Calculated properties

Sc₃B₅N₈ (space group Pmm2) was studied in LDA (remark: doubtful: it includes the strain energy of another functional's geometry), where its formation energy per atom equals -1.1 eV/atom.

2H-InAs (+1% (0001) biaxial strain, out-of-plane dimension fixed) was studied in PBEsol, where its average nearest-neighbor distance equals 2.649 Å, its min. In–1NN distance equals 2.649 Å and its longest In bond length in the first coordination shell equals 2.650 Å.

Within SCAN, TaWSe4 (space group P-6m2) is found to have a N(E) within ~0.2 eV of EF of 0.417 states/eV per atom.

Within MACE-MPA-0+D3(BJ) (machine-learned potential), ordered Sc₀.₄In₀.₂Al₀.₄N (space group I4/mmm) (remark: without LO-TO splitting) is found to have a highest phonon wavenumber at q = 0 (without LO–TO splitting) of 748 1/cm.

Within PBE, α-Ge₃N₄ (-0.8% (0001) biaxial strain) is found to have an electron effective mass of 0.25 m0.

Within PBE+D3(BJ), WZrS₄ (space group P-6m2) is found to have a formation energy per atom of -1.1 eV/atom.

Within PBE, ScSn₂TaO₆ (space group Pmm2) is found to have an electron effective mass of 0.37 m0.

Within LDA, ordered Ta₀.₅Nb₀.₅C (space group Pmm2) (remark: without LO-TO splitting) is found to have a highest phonon wavenumber at q = 0 (without LO–TO splitting) of 592 1/cm.